With r2SCAN+rVV10, we obtain for SnBiAs2 (R3m) a bare intraband plasma frequency ħω_p of 4.83 eV, an unscreened plasma energy (minimum over polarisation directions) of 4.25 eV, a first (lowest) plasmon energy of 15.90 eV, an α_s (opaque sample) of 42 %, a T_lum (film thickness 10 nm) of 16 % and a spectral width of the hyperbolic regime of 0.00 eV.